Calculated properties

We ran r2SCAN meta-GGA on EuRh<sub>2</sub>Ga<sub>8</sub> [Pbam] and found that its theoretical electronic band gap is 0.00 eV.
We ran HSE06 hybrid DFT on phosphorus trioxide [P2<sub>1</sub>/m] and found that its theoretical electronic band gap is 4.82 eV.
When CsGaF<sub>4</sub> [P4/mmm] is calculated with HSE06 hybrid DFT, the theoretical electronic band gap is 7.83 eV.
When Ca4MgNi3Si8O24 [C2] is calculated with r2SCAN+U, the theoretical electronic band gap is 4.76 eV.